Calculated properties

a-InGaZnO4 (cooling rate 270 K/ps), Ga atom (bonded to 5 O; to 4 O without the defect; 3.81 Å from the defect) at an O vacancy holding two H (charge +2; as one H on metal and a hydroxyl; the missing O was bonded to 1 In, 1 Ga and 2 Zn; nearest metals Ga at 1.8 Å, Zn at 2.1 Å, In at 2.3 Å, Zn at 2.5 Å and Zn at 3.3 Å) / LAK on r²SCAN geometries (remark: such values missed their lab check; a learned potential made the glass) / quadrupole coupling C_Q of ⁷¹Ga -11.6 MHz